DFT results

r2SCAN predicts that CMoN4Ti4 [#44] (remark: doubtful: it includes the strain energy of another functional's geometry) has a formation energy from the elements of -1.45 eV/atom. SCAN predicts that CoNiPt2 [#119] has a calculated electronic band gap of 0.00 eV.